Calculated properties

At the PET-OMat-S (machine-learned potential) level, LiCd2GaS4 [I-42m] (-1.5% biaxial strain in the (001) plane) shows a wavenumber of the lowest-lying optical phonon at the Brillouin zone centre (negative if imaginary) of 64.66 cm⁻¹.
At the HSE06 level, Ca2InGaN2 [P4mm] (external pressure of 6 GPa) shows a calculated bandgap energy of 0.00 eV.
At the HSE06 level, CaCrOS [Cmc21] (remark: doubtful) shows a maximum local spin moment of 3.018 Bohr magnetons.
At the r²SCAN level, Ag2ZnPbS4 [I-4] (remark: doubtful: the gap is so narrow that the bands may be crossed or inverted) shows a calculated bandgap energy of 0.03 eV.